First-principles data

Q: What does DFT-r2SCAN give for interstitial F in inverse spinel MgGa2O4 [Imma] (remark: with one O atom pushed out of its site, with the framework broken)?
A: The single-atom fluorine binding energy in the host is -1.45 eV.

Q: What does DFT-r2SCAN give for the point defect F_i in anticotunnite Mg2Si (remark: with the framework broken)?
A: The single-atom fluorine binding energy in the host is 4.09 eV.

Q: What does DFT-r2SCAN give for interstitial F in Cu4Ge [I4/m]?
A: The single-atom fluorine binding energy in the host is 0.74 eV, the relaxation volume of one F interstitial is 16.1 Å³ and the net spin moment change of the simulation cell after inserting one fluorine atom is 0.00 μ_B.

Q: What does DFT-r2SCAN give for interstitial F in Hf2TiN3 [I4/mmm] (remark: with the framework broken)?
A: The single-atom fluorine binding energy in the host is 0.37 eV.

Task: estimate the r2SCAN+rVV10 result for the point defect F_i in Zn5Te4Se [No. 156] (remark: may include the filling of a band).
Answer: single-atom fluorine binding energy in the host 1.90 eV

Task: estimate the DFT-r2SCAN result for the point defect F_i in calcium lutetium oxide CaLu2O4 [No. 62] (remark: may include the filling of a band).
Answer: single-atom fluorine binding energy in the host 1.23 eV